DFT results

TaNbMo2P4 (Amm2) was studied in r²SCAN, where its E_form equals -0.85 eV/atom.

Within r²SCAN+D3(BJ), AlB3N4 (Imm2, orthorhombic) is found to have an E_form of -0.95 eV/atom.

InGa7N8 (Cmm2, orthorhombic) was studied in MACE-MPA-0 (machine-learned potential) (remark: doubtful: it includes the strain energy of another functional's geometry), where its E_form equals -0.21 eV/atom.

In2GaAlS6 (Cm) was studied in PBE+D3(BJ) (remark: doubtful: it includes the strain energy of another functional's geometry), where its E_form equals -0.77 eV/atom.

Within GGA-PBEsol, VNbC2 (P4/mmm, tetragonal) is found to have an E_form of -0.54 eV/atom.

Y3AlO6 (Cm, monoclinic) was studied in GGA-PBE, where its E_form equals -3.34 eV/atom.

VTiSi2 (Pmmm, orthorhombic) was studied in LDA, where its E_form equals -0.49 eV/atom.

Mo2CuCo (P3m1, trigonal) was studied in MACE-MPA-0 (machine-learned potential), where its E_form equals 0.31 eV/atom.

SrLaFe2O6 (P4/mmm, tetragonal) was studied in GGA-PBEsol, where its E_form equals -2.36 eV/atom.

Within MACE-MPA-0+D3(BJ) (machine-learned potential), Na2Ba6BiSbO12 (R-3, rhombohedral) is found to have an E_form of -2.42 eV/atom.

Within r²SCAN, Si2CrMo2N5 (R3m, rhombohedral) (remark: not the ground state; doubtful: it includes the strain energy of another functional's geometry) is found to have an E_form of -0.44 eV/atom.

Within GGA-PBEsol, Ga3PAsSb (Cm, monoclinic) is found to have an E_form of -0.25 eV/atom.

laffittite (AgHgAsS3) was studied in GGA-PBEsol, where its E_form equals -0.15 eV/atom.

YGaN2 (I41/amd, tetragonal) was studied in GGA-PBE, where its E_form equals -0.77 eV/atom.

Within LDA, VSe (P63mc, hexagonal) (remark: doubtful: it includes the strain energy of another functional's geometry) is found to have an E_form of -0.08 eV/atom.

CrFeB8 (C2/m, monoclinic) was studied in GGA-PBE, where its E_form equals -0.23 eV/atom.